Calculated properties

The (010) surface of BaMgSi (Pnma) (7.1 Å film) was studied in r2SCAN, where its surface energy per unit area equals 0.79 J/m2. Within PBEsol, the Ir₄CaSi₂(001) surface (P4₂/mnm, no. 136) (3.8 Å thick) is found to have a surface energy per unit area of 2.19 J/m2. the cotunnite HfO₂(010) surface (Pnma, no. 62) (8.2 Å thick) was studied in HISS+SOC (remark: doubtful: it includes the strain energy of another functional's geometry), where its surface energy per unit area equals 1.53 J/m2. Within PET-OMAD-S (machine-learned potential), the W₂Nb(100) surface (Cmmm, no. 65) (8.0 Å thick) is found to have a surface energy per unit area of 3.70 J/m2. the Ti₂NbHfO₈(100) surface (Cmmm, no. 65) (9.9 Å thick) was studied in AM05 (remark: doubtful: it includes the strain energy of another functional's geometry), where its surface energy per unit area equals 0.97 J/m2. The (100) surface of ZrTaSi (P4/nmm) (9.5 Å film) was studied in HISS (remark: doubtful: it includes the strain energy of another functional's geometry), where its surface energy per unit area equals 2.80 J/m2. The (100) surface of In2GaPSb2 (I-4m2) (6.6 Å film) was studied in HISS (remark: doubtful: it includes the strain energy of another functional's geometry), where its surface energy per unit area equals 0.61 J/m2. Within HSE06, the BeO(0001) surface (P6₃/m, no. 176) (4.1 Å thick) is found to have a surface energy per unit area of 1.29 J/m2. the Ag₂RaSiSe₄(100) surface (I222, no. 23) (10.3 Å thick) was studied in r2SCAN (remark: doubtful: the cells may differ in a second way, such as a distortion that only some of them made, so their differences needn't come from the stated change), where its surface energy per unit area equals 0.38 J/m2. The (100) surface of Rh3Ga (Pmmn) (4.4 Å film) was studied in r2SCAN+SOC (remark: doubtful: it includes the strain energy of another functional's geometry), where its surface energy per unit area equals 1.69 J/m2. Within r2SCAN+D3(BJ)-ATM+SOC, the ZnCuPtTa(110) surface (F4̄3m, no. 216) (17.4 Å thick) (remark: doubtful: it includes the strain energy of another functional's geometry) is found to have a surface energy per unit area of 2.30 J/m2. Within HSEsol, the (001) surface of Ta2Pd4Au3 (C2/m) (16.3 Å film) (remark: doubtful: it includes the strain energy of another functional's geometry) is found to have a surface energy per unit area of 1.95 J/m2.